First-principles data

| formula | space group | case | functional | remark | result |
|---|---|---|---|---|---|
| SiO2 on Si0.75Ge0.25(110) strained to Si | - | interstitial H (charge +1; 4.9 Å into the amorphous SiO2 from the interface; nearest its centre are H at 0.0 Å, O at 1.0 Å and O at 1.6 Å) in a stack | PBEsol on HSE06 geometries | atoms' shifts narrowly missed their lab check; one small model of the interface | O 1s ΔBE due to the defect (initial state, single atom, r = 1.0 Å from the defect centre) 4.15 eV; O 1s ΔBE due to the defect (initial state, single atom, r = 1.6 Å from the defect centre) 1.58 eV; Si 2p ΔBE due to the defect (initial state, single atom, r = 2.4 Å from the defect centre) 1.95 eV; O 1s ΔBE due to the defect (initial state, single atom, r = 2.4 Å from the defect centre) 1.41 eV; Si 2p ΔBE due to the defect (initial state, single atom, r = 2.5 Å from the defect centre) 0.92 eV; Si 2p ΔBE due to the defect (initial state, single atom, r = 2.7 Å from the defect centre) 0.90 eV |
| W | Im3̄m, cubic | solute element Mn at the (110)-oriented free surface, (5 4 1̄) vicinal slab, no reconstruction, steps ∥ [11̄1], terraces 11.6 Å across, 1 step-bound Mn adatom/8.2 Å of step | r2SCAN+rVV10 on rescaled PBEsol geometries | relaxed with another moment than this method's | Mn site moment, m(Mn) 3.9 μ_B |